{"compound": "trigonal CsF₆PtRb", "space_group": "P3̄1c, no. 163", "method": "r²SCAN", "mean Bader basin volume (Cs) [Å³]": 37.8, "mean Bader basin volume (Rb) [Å³]": 28.0, "mean Bader basin volume (Pt) [Å³]": 12.4, "mean Bader basin volume (F) [Å³]": 17.3}
{"compound": "Ag3TeF7", "space_group": "Cmc21", "method": "r²SCAN with spin–orbit coupling", "valence spin splitting [meV]": 33, "valence spin splitting coefficient α [eV Å]": 0.18, "conduction spin splitting [meV]": 29, "conduction spin splitting coefficient α [eV Å]": 0.12}
{"compound": "Na6SeO6", "space_group": "R-3", "method": "r²SCAN", "formation energy [eV/atom]": -1.42}
{"compound": "tetragonal MoZn", "space_group": "I4/mmm, no. 139", "method": "r²SCAN", "mean interband ε2 from 800 to 2500 nm": 37}